Ba₄Ir₂O₉ in P3̄m1, No. 164 by MACE-MPA-0 (machine-learned potential) -> compression modulus 74 GPa
Ag₂SbF₈ in C2/m, No. 12 by SevenNet-l3i5 (machine-learned potential) -> compression modulus 24 GPa
Ag4SnSiS2Te4 in Cm by PET-OMAD-S (machine-learned potential) -> compression modulus 44 GPa
V₂W₆CN₇ in P3m1, No. 156 by MACE-MPA-0 (machine-learned potential) -> compression modulus 385 GPa
ordered Hf₀.₅Zr₀.₅TiAs in Cmcm, No. 63 by PBEsol -> compression modulus 152 GPa
Y₃Co₂Ni in P4/mmm, No. 123 by PET-OMat-S (machine-learned potential) -> compression modulus 85 GPa
LiIn2BiS2 in I-4m2 by PBEsol -> compression modulus 34 GPa
Sr₂AlGeAs in P2₁/m, No. 11 by PBEsol -> compression modulus 32 GPa
Y₃Bi₂S in P3̄m1, No. 164 by PBEsol -> compression modulus 70 GPa
Pt₅Zn in P4/mmm, No. 123 by PBEsol -> compression modulus 257 GPa
Zr₅ScSn₂ in I4/mmm, No. 139 by PET-MAD-S 1.6 (machine-learned potential) -> compression modulus 86 GPa
HfZr3O in Pm-3m by PBEsol -> compression modulus 141 GPa
ordered In₀.₅Ga₀.₅S₀.₂₅Te₀.₇₅ in R3m, No. 160 by SevenNet-l3i5 (machine-learned potential) -> compression modulus 42 GPa
ordered ZnTe₀.₂₅S₀.₂₅Se₀.₅ in Pm, No. 6 by Stillinger-Weber (force field) -> compression modulus 80 GPa
LiBrF₄ in I4̄, No. 82 by SevenNet-l3i5 (machine-learned potential) -> compression modulus 5 GPa
Y₃GaAl₃N₇ in Cm, No. 8 by PET-MAD-S 1.6 (machine-learned potential) -> compression modulus 148 GPa
Co₂Al₃Si in Fd3̄m, No. 227 by HSE06 -> compression modulus 169 GPa
BaLa4 in I4/mmm by PBEsol -> compression modulus 21 GPa
PtNiCu₆ in C2/m, No. 12 by EAM (force field) -> compression modulus 148 GPa
MgLa₂Zn₄Si₃ in P4̄m2, No. 115 by MACE-MPA-0 (machine-learned potential) -> compression modulus 73 GPa
V4Cr3 in Cm by PBEsol -> compression modulus 231 GPa
Zr₄ZnIn in C2/m, No. 12 by PBEsol -> compression modulus 103 GPa
MgAgSn in I4/mmm, No. 139 by PBEsol -> compression modulus 59 GPa
SbScO₃ in R3m, No. 160 by PBEsol -> compression modulus 87 GPa
YNiAl₂ in Cmmm, No. 65 by MACE-MPA-0 (machine-learned potential) -> compression modulus 85 GPa
Co₃Ni₂AgAl₁₅ in Cm, No. 8 by MACE-MPA-0 (machine-learned potential) -> compression modulus 100 GPa
Hf2SnSiO8 in Imm2 by SevenNet-l3i5 (machine-learned potential) -> compression modulus 202 GPa
SrZn₂Al₂ in I4/mmm, No. 139 by PET-OMAD-S (machine-learned potential) -> compression modulus 59 GPa
ordered Hg₀.₂Zn₀.₈S₀.₆Te₀.₄ in Cm, No. 8 by PBEsol -> compression modulus 61 GPa
Cs₅HBr₄ in I4/mmm, No. 139 by PET-OMat-S (machine-learned potential) -> compression modulus 10 GPa
La12AsPS10 in C2/m by PET-OMat-S (machine-learned potential) -> compression modulus 76 GPa
Nb₄W₃C₃N₄ in P3m1, No. 156 by PBEsol -> compression modulus 356 GPa